Within HSE06 + SOC, beta-potassium bismuth sulfide is found to have an intrinsic carrier concentration ni at T = 900 K of 2.1e+16 cm^-3. Within HSE06 + SOC, ordered Bi2Te1.5Se1.5 (R3m) is found to have an intrinsic carrier concentration ni at T = 300 K of 4.9e+17 cm^-3, an intrinsic carrier concentration ni at T = 600 K of 6.7e+18 cm^-3 and an intrinsic carrier concentration ni at T = 900 K of 2.1e+19 cm^-3. Within HSE06 + SOC, Zr2TiNi2Pd2As4 (Pm) is found to have an intrinsic carrier concentration ni at T = 300 K of 1.9e+20 cm^-3, an intrinsic carrier concentration ni at T = 600 K of 2.6e+20 cm^-3 and an intrinsic carrier concentration ni at T = 900 K of 3.8e+20 cm^-3. Within HSE06 + SOC, AgScHfS4 (Imma) is found to have an intrinsic carrier concentration ni at T = 900 K of 4.3e+15 cm^-3. Within HSE06 + SOC, Ag2GaAlTe4 (I-4) is found to have an intrinsic carrier concentration ni at T = 900 K of 2.3e+15 cm^-3. SrTeSe2 (Pm) was studied in HSE06 + SOC, where its intrinsic carrier concentration ni at T = 600 K equals 1.2e+16 cm^-3 and its intrinsic carrier concentration ni at T = 900 K equals 3.9e+17 cm^-3. Within r2SCAN + SOC, CdInSbSe (R3m) (remark: The undoped crystal's own electrons and holes change the coefficient by 10 μV/K or more up to 10¹⁸ per cm³ at 300 K, up to 10¹⁹ at 600 K and up to 10²⁰ at 900 K, and the second set's often at heavier doping and lower temperature too. Those values, of which some even have their sign reversed, hang on the gap, and on giving electrons and holes the same relaxation time. r2SCAN usually makes a gap too narrow. HSE06 gives these bands a gap of 0.18 eV) is found to have an intrinsic carrier concentration ni at T = 300 K of 7.4e+17 cm^-3, an intrinsic carrier concentration ni at T = 600 K of 3.3e+18 cm^-3 and an intrinsic carrier concentration ni at T = 900 K of 8.2e+18 cm^-3. Within HSE06 + SOC, ruthenium ditelluride (RuTe2) (Pa-3) is found to have an intrinsic carrier concentration ni at T = 600 K of 8.8e+16 cm^-3 and an intrinsic carrier concentration ni at T = 900 K of 1.8e+18 cm^-3. Ag2GaBO4 (I-4) was studied in r2SCAN + SOC (remark: The undoped crystal's own electrons and holes change the coefficient by 10 μV/K or more up to 10¹⁸ per cm³ at 600 K and up to 10¹⁹ at 900 K, and the second set's often at heavier doping and lower temperature too. Those values, of which some even have their sign reversed, hang on the gap, and on giving electrons and holes the same relaxation time. r2SCAN usually makes a gap too narrow. HSE06 gives these bands a gap of 2.03 eV), where its intrinsic carrier concentration ni at T = 600 K equals 4.2e+16 cm^-3 and its intrinsic carrier concentration ni at T = 900 K equals 1.3e+18 cm^-3. Within r2SCAN + SOC, ordered CdTe0.25Se0.75 (R3m) (remark: The undoped crystal's own electrons and holes change the coefficient by 10 μV/K or more up to 10¹⁹ per cm³ at 600 K and up to 10¹⁹ at 900 K, and the second set's often at heavier doping and lower temperature too. Those values, of which some even have their sign reversed, hang on the gap, and on giving electrons and holes the same relaxation time. r2SCAN usually makes a gap too narrow. HSE06 gives these bands a gap of 0.63 eV) is found to have an intrinsic carrier concentration ni at T = 300 K of 1.6e+16 cm^-3, an intrinsic carrier concentration ni at T = 600 K of 6.1e+17 cm^-3 and an intrinsic carrier concentration ni at T = 900 K of 2.7e+18 cm^-3. Within r2SCAN + SOC, RhSnS (P21/c) (remark: The undoped crystal's own electrons and holes change the coefficient by 10 μV/K or more up to 10¹⁸ per cm³ at 300 K, up to 10¹⁹ at 600 K and up to 10²⁰ at 900 K, and the second set's often at heavier doping and lower temperature too. Those values hang on the gap, and on giving electrons and holes the same relaxation time. r2SCAN usually makes a gap too narrow. HSE06 gives these bands a gap of 0.53 eV) is found to have an intrinsic carrier concentration ni at T = 300 K of 4.6e+17 cm^-3, an intrinsic carrier concentration ni at T = 600 K of 1.6e+19 cm^-3 and an intrinsic carrier concentration ni at T = 900 K of 7.3e+19 cm^-3. Within r2SCAN + SOC, SnSe3 (P2_1/m) (remark: The undoped crystal's own electrons and holes change the coefficient by 10 μV/K or more up to 10²⁰ per cm³ at 300 K, up to 10²⁰ at 600 K and up to 10²¹ at 900 K, and the second set's often at heavier doping and lower temperature too. Those values hang on the overlap, and on giving electrons and holes the same relaxation time. r2SCAN can close a real gap. HSE06 gives these bands no gap) is found to have an intrinsic carrier concentration ni at T = 300 K of 2.4e+20 cm^-3, an intrinsic carrier concentration ni at T = 600 K of 3e+20 cm^-3 and an intrinsic carrier concentration ni at T = 900 K of 4.1e+20 cm^-3.